Calculated properties

tetragonal Cd8Pb (I4/mmm) by SevenNet-l3i5 (machine-learned potential) → E_form 0.0 eV/atom
delafossite CuScO2 (R-3m) by DFT-r2SCAN → E_form -2.6 eV/atom
tetragonal LiKSO4 (I-4) by DFT-PBEsol → E_form -2.0 eV/atom
monoclinic Mg3CdZn2S6 (Cm) by r²SCAN+rVV10 (remark: doubtful: it includes the strain energy of another functional's geometry) → E_form -1.3 eV/atom
monoclinic Pb3ZrSn2O9 (Cm) by DFT-r2SCAN → E_form -2.0 eV/atom
monoclinic HfTeSe4 (C2/m) by HSE06+D3(BJ) → E_form -0.7 eV/atom
Y4HfPt5 (P4/mmm) by DFT-PBEsol → E_form -1.1 eV/atom
rhombohedral Sc2FeVO6 (R3) by DFT-PBEsol (remark: doubtful) → E_form -2.7 eV/atom
tetragonal CrZr2NbN4 (I-4m2) by DFT-r2SCAN → E_form -1.5 eV/atom
orthorhombic MnCo (Pnma) by DFT (LDA) (remark: doubtful: it includes the strain energy of another functional's geometry) → E_form 0.0 eV/atom
Ta3Nb5N8 (P-6m2), P-6m2 order with 19% unlike pairs by DFT-PBEsol → E_form -1.4 eV/atom
triclinic ZnAs2F12 (P-1) by PET-MAD-S 1.6+D3(BJ) (machine-learned potential) → E_form -2.4 eV/atom